Simulation summary

o-HfO₂ (Pca2₁), Ti_{Hf}, charge +1, spin 1/2, about C1 symmetry, nucleus: Hf with 7 O at 2.02 to 2.22 Å, 3.16 Å from the atom with the most spin | HSE06 (remark: hardly checked against measurements for such a metal; a lower, rearranged state exists; the electron may be partly the host's own; the isotropic part lacks core polarization) | isotropic ¹⁷⁷Hf hyperfine coupling a -5.08 MHz | axial ¹⁷⁷Hf hyperfine coupling b (A∥ = a + 2b) 0.18 MHz
AlN, Hf_{Al}–B_{Al} center, charge 0, spin 1/2, about C1 symmetry, nucleus: Hf with 5 N at 2.06 to 2.82 Å, part of the defect and with the most spin | DD-PBE0 on HSE06 geometries (remark: hardly checked against measurements for such a metal; the orbital term is left out, and may be large; the isotropic part lacks core polarization) | isotropic ¹⁷⁷Hf hyperfine coupling a 58.8 MHz | axial ¹⁷⁷Hf hyperfine coupling b (A∥ = a + 2b) 11.6 MHz